* hexafluoroacetylacetone (enol) adsorbed on hydroxylated bixbyite In2O3(111), with 3.4 bridging OH per nm², coverage 0.56 per nm², reacted: split into C5HO2F6 (on In) and H (on O), 1 O-H bond opened: r2SCAN+rVV10 (remark: not checked against measurements; other products may be lower) reaction energy for chemisorption from the gas, with reaction at the surface (negative = exothermic) -2.07 eV
* reaction SiH3CH3* → CH3* + SiH3* on Ni/Si-terminated NiSi(111) precovered with 1.9 dmap per nm², 1.54 nm² cell, dmap: 1-dimethylamino-2-propoxide: RPBE//rev-vdW-DF2 (remark: the layer has a lower arrangement that the search missed; a lower path, on which other bonds change too, may exist) reverse E<sub>a</sub> relative to isolated adsorbed products 3.74 eV, apparent activation energy relative to the gas-phase reactant 2.85 eV
* rhombohedral LaAlO3 [R-3c], Sb on Al's site, in its lowest form at each charge: DD-r2SCAN (remark: rough, as the host's stress is far from linear; not checked against measurements) relaxation volume (charge state +2, electron reservoir at the VBM) 11.3 Å³, relaxation volume in charge state +2 with the Fermi level at the conduction band minimum 8.6 Å³, slope of defect formation energy vs. (001) biaxial tensile strain, charge state +2, Fermi level at VBM -244 meV/%, strain derivative of the defect formation energy under uniaxial tension along [100], charge state +2, Fermi level at the VBM -57 meV/%
* amorphous phase of GeS<sub>2</sub>, one Kr atom, in the limiting constriction of one cell, whose centre lies 2.36 Å from the nearest atom of the undistorted network, shortest contact 3.19 Å for Kr···S: rev-vdW-DF2 on r2SCAN+rVV10 geometries (remark: not checked against measurements; a learned potential made the glass; what the saddle joins is unconfirmed; the barrier is only a lower bound for its path) percolation barrier for permeation through the glass, measured from the free gas 0.75 eV, activation energy for diffusion, from the most stable site to the top of the easiest path through the glass 0.93 eV
* cubic AlCo [Pm-3m], one-dimensional strain normal to (100), laterally clamped: r2SCAN meta-GGA (remark: run without spin, though a magnetic state lies lower at the highest stress; past the first instability in r2SCAN) interatomic distance for the most elongated Co–Co neighbor pair under 48% tensile strain 4.173 Å, interatomic distance for the most elongated Co–Co neighbor pair under 51% tensile strain 4.258 Å, interatomic distance for the most elongated Co–Co neighbor pair under 54% tensile strain 4.342 Å, interatomic distance for the most elongated Co–Co neighbor pair under 57% tensile strain 4.427 Å, interatomic distance for the most elongated Co–Co neighbor pair under 60% tensile strain 4.512 Å, interatomic distance for the most elongated Co–Co neighbor pair under 63% tensile strain 4.596 Å
* Ru(0001) slab with an ordered (2×2) overlayer of O adatoms in threefold hcp positions (¼ monolayer), Cl atom (bonded to Nb; one of 2 alike) of intact adsorbed NbCl5, surface concentration Γ = 0.99 nm⁻²: r2SCAN ΔSCF on r2SCAN+rVV10 geometries (remark: not checked against measurements) ΔE<sub>B</sub>(Cl 2p3/2) + Φ(adsorbate-free surface), relative to the average over 5 Cl bonded to Nb in gaseous NbCl<sub>5</sub> -3.08 eV, initial-state part of the Cl 2p3/2 shift (relative to Cl bonded to Nb in gaseous NbCl5, a mean over 5 such atoms, after adding the adsorbate-free surface's work function) -0.97 eV, final-state (screening) part of the Cl 2p3/2 shift (relative to Cl bonded to Nb in gaseous NbCl5, a mean over 5 such atoms, after adding the adsorbate-free surface's work function) -2.11 eV
* tetragonal W<sub>2</sub>N [I4<sub>1</sub>/amd], unsupported 0.64-nm-thick nanosheet with (100) faces, made, number of atomic layers: 3, T: 300 K, transport axis: [010]: PBEsol + non-self-consistent spin-orbit coupling on rescaled r2SCAN geometries (remark: not checked against measurements) ballistic conductance per unit width 5.46 G₀/nm, specific ballistic conductance G<sub>b</sub>/A 0.659 ×10¹⁵ S/m², (G<sub>bal</sub>/A)/(G<sub>bal</sub>/A)_bulk 0.741, (σ/τ)/(σ/τ)_bulk at equal constant τ 0.539
* Tb-doped polar orthorhombic ZrO<sub>2</sub> (Pca2₁) with Tb on 6.25% of cation sites and charge-compensating vacancies on 1.56% of O sites, fully relaxed, one Zr<sub>30</sub>Tb<sub>2</sub>O<sub>63</sub> SQS, uniform switching through the tetragonal P4_2/nmc structure: r2SCAN meta-GGA (remark: the same calculation in r2SCAN+rVV10 missed its lab check; real films switch at far lower fields) intrinsic coercive field for forward switching, from the steepest slope of the energy path 5.8 MV/cm, E<sub>c</sub> (intrinsic, max. path slope, backward) 4.7 MV/cm